Simulation summary

An O vacancy holding one H (charge 0; as H on metal; the missing O was bonded to 3 In; nearest metals In at 2.1 Å, In at 2.2 Å, In at 2.8 Å, In at 3.5 Å and Zn at 3.6 Å) in amorphous In-Zn oxide (In:Zn = 1:5) was studied in HSE06 on r2SCAN geometries (remark: not checked against measurements; a learned potential made the glass; it may ionize in a larger cell; this form is never the stable one in HSE06), where its standard deviation of the complete electron paramagnetic resonance line shape from hyperfine coupling to indium, gallium and hydrogen nuclei equals 692.2 mT, its overall ESR hyperfine broadening from In, Ga and H nuclei (standard deviation σ, single dominant nucleus excluded) equals 5.0 mT and its normalized participation ratio of the spin density (~150-atom cell) equals 0.025.
The band of the Si-H stretch of SiH bonded to three Si (4 modes per cell) at the reacting site after the step SiCl4(g) → SiCl3* + Cl* (at two bonded surface atoms (bare Si and bare Si)) on otherwise H-covered Si(110) (1.3 nm² cell) was studied in PBEsol (remark: not checked against measurements; the product may have lower forms; rough, from few k-points), where its in-plane infrared intensity Ix + Iy per cell equals 150 km/mol.
Hf on In's site next to a vacancy of Ga in InGaZnO4 (P2/m) (with its cations ordered, on the In site with 6 O neighbours at a mean 2.19 Å, net spin 1 μB at charge -1 and 0 μB at charge -2) was studied in r2SCAN + one-dimensional multiphonon theory with HSE06 coupling (remark: depends on where the coupling is taken; such values missed their lab check badly, and real capture can be far faster), where its electron trapping cross-section at 300 K, direct multiphonon mechanism, trap charge -1 before capture equals 8.7e-19 cm².
Within (RPA+rSE)@PBEsol//r2SCAN+rVV10, the reaction HF(g) → HF(surface, split or whole) on α-quartz SiO2(10-10) with 7.6 vicinal silanols per nm², after adsorbing 6.1 HF per nm² (surface area of 1.31 nm² per cell) (remark: not checked against measurements) is found to have an average reaction energy from zero to this coverage of -0.80 eV.
Within r2SCAN+rVV10, the reaction B-N + H2S → B-SH + H-N of one molecule with one B-N bond in sp²-bonded amorphous BN (product side, one reacting bond of 1.41 Å picked for a low-energy TS, attacked B centre bearing 3 N, departing N bearing 3 B at 112° and 123° to the reacting bond) (remark: the glass is a bond-switching model; other bonds change too; the attacked bond doesn't fully break) is found to have a B(attacked)–N(leaving) distance of 1.52 Å, a d(B–S) between the attacked atom and the S from the molecule of 2.08 Å, a distance of the transferred hydrogen atom from the molecule's sulfur atom of 2.49 Å and an internuclear distance r from the migrating H to the leaving-group N of 1.02 Å.
Sc,V co-doped antipolar orthorhombic Pbca ZrO2 with 9.38% Sc and 9.38% V on the cation sites (σ = 0, single SQS configuration, Zr26Sc3V3O64) was studied in HSE06 on r2SCAN+rVV10 geometries (remark: not checked against measurements), where its E − E_Pca2_1 equals 41.9 meV per formula unit.
A C atom (in C2H6Al; bonded to 3 H and Al; C-Al 1.95 Å) of the adsorbed product of the step AlMe3 → AlMe2* + Me* on bare rutile TiO2(110) (coverage 0.87 per nm²) was studied in r2SCAN on r2SCAN+rVV10 geometries (remark: the product may have lower forms), where its ground-state Bader charge of C equals -0.67 e, its Q_Bader of C (final state, incl. core-hole charge) equals -1.35 e and its adsorbate Bader electron gain in the core-hole state (overstates charge transfer) equals 0.17.
the second intermediate in the aqueous oxidation of the Ge-Si bond of GeH3-SiH3 (a cluster model of SiGe) by H2O2 with F⁻ (3 further explicit waters, etchant at 1 mol/L, its parts already together, multistep oxidation; at this point: with the bond broken and nothing in its place) was studied in B3LYP-D4/C-PCM, where its r(Ge–Si_leaving) equals 4.206 Å.